Pt (Fm-3m), adsorbed atomic H on the (111) surface, unreconstructed, with the A step (close-packed, with a square microfacet), on the vicinal (557) surface with terraces 13.6 Å wide, one H per 8.3 Å of step, with H in the terrace's middle, bonded to 1 Pt of the terrace by PBEsol (remark: converged only to about 0.04 eV) → change in the work function from the clean surface's -0.06 eV
alpha-quartz silicon dioxide, oxygen interstitial neighboring an oxygen interstitial, charge -2, C1 symmetry, atom: one of the defect's two O, with 1 O and 1 Si as neighbours by r²SCAN (remark: further local modes may be missing) → single-atom (Einstein) wavenumber (stiffest axis, with all other atoms held) 719 cm-1, single-atom (Einstein) wavenumber (middle axis, with all other atoms held) 585 cm-1, single-atom (Einstein) wavenumber (softest axis, with all other atoms held) 355 cm-1
β-Si3N4(0001) with 6.0 OH and 6.0 NH per nm², carrying the product of O-H* + MoF6 → O-MoF5* + HF, reaction MoF5* + H2 → MoHF4* + HF, at a gas pressure of 10 Pa, in a 1.50 nm² simulation cell by transition-state theory on HSE06-D3(BJ)//r²SCAN+rVV10 (remark: not checked against measurements; the slab has a lower form) → Arrhenius activation energy of the reaction from the adsorbed state (250 °C) 1.44 eV, log10 of the rate constant of the reaction from the adsorbed state in s⁻¹ (250 °C) -4.0, log10 of the reverse rate constant in s⁻¹ (250 °C) 4.4, Arrhenius activation energy of desorption of the gaseous product (250 °C) 0.43 eV, log10 of the rate constant of desorption of the gaseous product in s⁻¹ (250 °C) 11.8, log10 of the reaction probability per collision (250 °C) -16.9
gas-phase reaction SeMe(NHMe) → SeMe + NHMe by a collision-limit estimate on r²SCAN-D4//PBE0-D3(BJ) (remark: not checked against measurements) → log10 of an upper bound on the high-pressure rate constant in s⁻¹ (200 °C) -3.8, log10 of an upper bound on the high-pressure rate constant in s⁻¹ (300 °C) 0.0, log10 of an upper bound on the high-pressure rate constant in s⁻¹ (400 °C) 2.7
Zr$_{2}$Ni$_{12}$P$_{7}$ (#174), at the r2SCAN equilibrium geometry by r²SCAN+SOC → product ρλ of resistivity and mean free path (constant mean free path, along a) 59.5 ×10⁻¹⁶ Ω m², product ρλ of resistivity and mean free path (constant mean free path, along c) 23.6 ×10⁻¹⁶ Ω m², product ρλ of resistivity and mean free path (constant mean free path, from the conductivity's mean over directions) 39.5 ×10⁻¹⁶ Ω m²
Ru(acac)3(ad) → Ru(CH$_{3}$C(O)CHC(CH$_{2}$)O)(acac)2(ad) + H(ad) at the ruthenium (10-11) surface, acac: acetylacetonate by optB88-vdW//rev-vdW-DF2 (remark: this method puts whole depositions too far uphill; close to its periodic image, so may depend on the cell's size) → reaction energy (each species adsorbed separately) -0.67 eV
a-InZnO (In:Zn = 5:1), Zn atom (bonded to 4 O; 3.15 Å from the defect) at an O vacancy holding one H (charge +1; as H on metal; the missing O was bonded to 4 In and 1 Zn; nearest metals Zn at 1.9 Å, In at 2.4 Å, In at 2.6 Å, In at 2.8 Å and In at 2.8 Å) by LAK on r²SCAN geometries (remark: such values missed their lab check; a learned potential made the glass) → quadrupole coupling C_Q of ⁶⁷Zn -22.1 MHz
CHC overlayer on Mo(321), cell cross-section 1.11 nm^2 by r²SCAN+rVV10//rev-vdW-DF2 → mean formation energy per adsorbate (9.0 per nm², against CH4(g) and H2(g)) 2.12 eV, mean formation energy per adsorbate (10.8 per nm², against CH4(g) and H2(g)) 2.55 eV
5-fold site of α-AlF$_{3}$(01-12), reaction Al* + en(g) → Al(en)* (en = ethylenediamine) at a top Al atom (originally bonded to 5 F), 1.92 nm^2 surface supercell by HSE06-D3(BJ)//r²SCAN+rVV10 (remark: not checked against measurements) → reaction energy of the ligand's uptake -3.19 eV
layered hexagonal (held flat) AlN with Gd on 33.3% of the cation sites, clamped to the wurtzite phase's (0001) plane at -1% biaxial strain, one quasi-random Al32Gd16N48 cell by r²SCAN+rVV10 → volume per cation site 24.94 Å³, c/a ratio 1.579, mean in-plane stress (positive if tensile) -18.2 GPa
sp²-bonded amorphous BN, one He atom, at the migration bottleneck of one glass model, inside a ring with 6 B and 6 N members, centred 1.81 Å from the nearest atom before gas insertion, tightest contact 2.02 Å from guest He to host N by PBE0-D3(BJ) on r²SCAN+rVV10 geometries (remark: not checked against measurements; the glass is a bond-switching model) → barrier to permeation (highest point of the easiest path through the glass, relative to the free gas) 1.58 eV, barrier to diffusion (highest point of the easiest path through the glass, relative to the lowest site) 1.63 eV
clean adatom-covered Ge(111)-(2×2) surface, reaction SiHCl3(g) → SiHCl2* + Cl* (dissociative adsorption; SiHCl2 goes to the Ge adatom and Cl to the Ge rest atom) at an adatom and the nearest rest atom (bare Ge and bare Ge), periodic surface cell, 1.66 nm² by HSE06-D3(BJ)//r²SCAN+rVV10 (remark: r2SCAN+rVV10 missed its lab check on barriers) → activation barrier (from the adsorbed state) 1.38 eV, transition-state energy (relative to the separated reactants) 0.75 eV, reverse barrier 1.81 eV, overall barrier (largest rise from any state to a later one) 1.38 eV
SiC (carborundum) (#186), 4H polytype, pure shear stress on the (11-22) plane in the [11-2-3] direction by PBEsol (remark: not checked against measurements) → engineering shear strain at the peak stress 29.8 %
amorphous InGaZnO4 of low density (5.53 g/cm³), O atom (neighbours Ga at 1.92 Å (which has 4 O), Zn at 1.97 Å (4 O), Zn at 2.01 Å (4 O), In at 2.26 Å (6 O); 2.45 Å from the defect) at an O vacancy holding one H (charge -1; as H on metal; the missing O was bonded to 1 In and 2 Zn; nearest metals Zn at 1.2 Å, In at 1.9 Å, Zn at 2.1 Å, Ga at 3.1 Å and Zn at 3.7 Å) by r²SCAN ΔSCF (remark: not checked against measurements; a learned potential made the glass; metals trap two of the electrons, and in HSE06 such forms are almost never as stable as charge +1; includes a lasting rearrangement of the glass; without the cell's charged background, about 0.2 eV higher per unit of positive charge) → core-level O 1s binding-energy shift (relative to its element's mean in the defect-free film) -0.30 eV
the gas-phase abstraction HfCl4 + H → HfCl3 + HCl by ωB97M-V//ωB97X-D3(BJ) (remark: this method missed its lab check on activation energies; strong spin-orbit coupling is left out) → activation enthalpy at 298 K (from separated reactants, doublet path) 70.0 kJ/mol
single indium atom on free-standing graphene with a triple vacancy, adsorption geometry, 69-atom sheet under periodic boundary conditions by r²SCAN+rVV10 → work function (on the atom's side) 4.90 eV